Calculations on Zr$_6$Be$_7$B$_{16}$ [R$\bar{3}$m, no. 166] with r2SCAN meta-GGA yield a volume of 9.1 Å³ per atom.
Calculations on indium(I) iodide [Cmcm, no. 63] with r2SCAN meta-GGA yield a magnetic moment of 0.00 μB per atom.
With r2SCAN meta-GGA, we obtain for CaPb$_2$TeO$_6$ [C2/c, no. 15] an electronic permittivity by r2SCAN of 4.84.
With r2SCAN meta-GGA, we obtain for UTcC$_2$ [Pnma, no. 62] a formation energy of -0.27 eV per atom.
With r2SCAN meta-GGA, we obtain for LuZnSi [I41md] a magnetic moment of 0.00 μB per atom.
Calculations on LiPd4P2 [Cmmm] with r2SCAN+rVV10 yield a formation energy of -0.56 eV per atom.
With r2SCAN+rVV10, we obtain for Ba$_4$Ac$_2$GeTe$_5$ [P$\bar{3}$m1, no. 164] a volume of 40.6 Å³ per atom.
Calculations on iron(III) tantalate [C2/m, no. 12] with r2SCAN meta-GGA yield a calculated least direct gap of 2.01 eV.